## ordered Zr0.25Hf0.75O2(100) surface [Cmmm], thickness t = 3.4 Å
GGA-PBEsol results
work function Φ: 5.88 eV

## YInH6O6 [P-6]
GGA-PBE results
remark: doubtful: it includes the strain energy of another functional's geometry
ΔE_mix vs. P63/m YH3O3 and P63/m InH3O3: 23.44 meV per atom